r²SCAN+rVV10 predicts that the reaction Cl* + aniline → NHPh* + HCl on chlorinated ($\bar{1}$11) face of monoclinic-phase HfO$_2$ with 2.3 singly coordinated and 6.9 bridging Cl ligands per nm² (1.31 nm² cell) (remark: includes the strain of a crowded layer) has a length of the new N-Hf bond in the product of 2.07 Å.
HSE06-D3(BJ)//r²SCAN+rVV10 gives methoxo(methyl)bis(methylcyclopentadienyl)hafnium adsorbed on NH$_2$-terminated α-cristobalite SiO$_2$(101) (4.9 NH$_2$/nm²) (1.63 nm² cell) (remark: not checked against measurements; the slab has a lower form; the surface is metastable, as it has a lower form) a molecular adsorption energy (negative if bound) of -1.04 eV.